Calculated properties

[DFT-r2SCAN] 4H-silicon carbide, As on the Si site paired with Cl on the C site (AsSi–ClC), on the hexagonal site of C and the hexagonal site of Si, net spin 1 μB at charge +1 and 0 μB at charge 0 (remark: depends on the cell's size; this method missed its lab check): (+/0) level relative to the valence band maximum = 2.12 eV, (+/0) level's depth below the conduction band minimum = 0.48 eV